Calculated properties

DFT-PBE predicts that the (10-10) hexagonal Ag2Ga surface (space group P-62m) (20.3 Å thick film) has a density of states within about 0.2 eV of the Fermi level of 0.345 states/eV per atom.

AM05 gives the (110) tetragonal TaTiC2 surface (space group P4/mmm) (4.4 Å thick film) a density of states within about 0.2 eV of the Fermi level of 0.357 states/eV per atom.

DFT-PBEsol predicts that the (100) surface of HfMoSi (space group Pnma) (6.9 Å film) has a density of states within about 0.2 eV of the Fermi level of 0.838 states/eV per atom.

DFT-r2SCAN predicts that CsCl-type LaZn (space group Pm-3m) has a density of states within about 0.2 eV of the Fermi level of 1.012 states/eV per atom and a mean Fermi velocity of 4.069 10⁵ m/s.

rev-vdW-DF2 gives the (010) surface of NbWGe2Si2 (space group Cm) (8.2 Å film) a density of states within about 0.2 eV of the Fermi level of 0.601 states/eV per atom.

BLYP predicts that cubic Zr3Al (space group Pm-3m) has a density of states within about 0.2 eV of the Fermi level of 0.753 states/eV per atom.

DFT-PBE predicts that the (10-10) Ru surface (11.8 Å thick film) has a density of states within about 0.2 eV of the Fermi level of 1.207 states/eV per atom.

PBE+D3(BJ) predicts that monoclinic VSnS4 (space group P2/m) has a density of states within about 0.2 eV of the Fermi level of 0.456 states/eV per atom, a spin polarisation near the Fermi level of 61.14 % and a largest spin moment on one atom of 0.804 μB.

RPBE gives the (110) surface of ZrCrRu2 (space group P4/mmm) (6.7 Å film) a density of states within about 0.2 eV of the Fermi level of 1.422 states/eV per atom, a spin polarisation near the Fermi level of 39.04 % and a largest spin moment on one atom of 3.044 μB.

DFT-PBEsol predicts that a (100)-oriented film of MgZn (~8 Å thick ({11-20} of the parent hexagonal lattice)) has a density of states within about 0.2 eV of the Fermi level of 0.402 states/eV per atom.

DFT-PBEsol predicts that the (11-20) rhombohedral PtHg2GaPb2 surface (space group R-3m) (4.7 Å thick film) has a density of states within about 0.2 eV of the Fermi level of 0.542 states/eV per atom.

DFT-PBE predicts that the (10-10) Hf2InC MAX phase surface (14.4 Å thick film) has a density of states within about 0.2 eV of the Fermi level of 0.491 states/eV per atom.

DFT-PBEsol gives hexagonal FeCo5 (space group P-6m2) a density of states within about 0.2 eV of the Fermi level of 1.005 states/eV per atom and a largest spin moment on one atom of 2.142 μB.

DFT-PBEsol gives orthorhombic ZrPt (space group Cmcm) a density of states within about 0.2 eV of the Fermi level of 0.440 states/eV per atom.

DFT-PBEsol predicts that the (100) surface of Rh2CoNi2Al5 (space group C2/m) (17.6 Å film) has a density of states within about 0.2 eV of the Fermi level of 0.460 states/eV per atom.

DFT-PBE predicts that the (11-20) trigonal TaNbC surface (space group P3m1) (9.3 Å thick film) has a density of states within about 0.2 eV of the Fermi level of 0.578 states/eV per atom.

DFT-PBE predicts that the (11-20) surface of Mn2NiAuSb2 (space group R3m) (8.6 Å film) has a density of states within about 0.2 eV of the Fermi level of 0.376 states/eV per atom, a spin polarisation near the Fermi level of 27.00 % and a largest spin moment on one atom of 4.382 μB.

DFT-PBEsol gives the (100) orthorhombic MoGeSi surface (space group Pnma) (9.3 Å thick film) a density of states within about 0.2 eV of the Fermi level of 0.530 states/eV per atom.

DFT-PBEsol predicts that rhombohedral BaAg2Ga (space group R-3m) has a density of states within about 0.2 eV of the Fermi level of 0.555 states/eV per atom and a mean Fermi velocity of 5.630 10⁵ m/s.

DFT-PBE predicts that the (010) surface of FeB-type YNi (space group Pnma) (8.1 Å film) has a density of states within about 0.2 eV of the Fermi level of 0.752 states/eV per atom.

DFT (LDA) gives the (110) surface of WMoSi4 (space group P4/mmm) (4.5 Å film) a density of states within about 0.2 eV of the Fermi level of 0.707 states/eV per atom.

rev-vdW-DF2 predicts that δ-WN (space group P-6m2) has a density of states within about 0.2 eV of the Fermi level of 0.500 states/eV per atom and a mean Fermi velocity of 7.179 10⁵ m/s.

DFT-r2SCAN gives B2 CoFe (space group Pm-3m) a density of states within about 0.2 eV of the Fermi level of 0.355 states/eV per atom, a mean Fermi velocity of 6.536 10⁵ m/s, a spin polarisation near the Fermi level of -28.05 % and a largest spin moment on one atom of 3.041 μB. In experiments on it, the ordered moment is 3 μB (B2, for Fe, ordered alloy, approximate value, polarised neutron diffraction).

DFT-PBE predicts that ZrTaC2 (space group P4/mmm) has a density of states within about 0.2 eV of the Fermi level of 0.287 states/eV per atom and a mean Fermi velocity of 7.406 10⁵ m/s.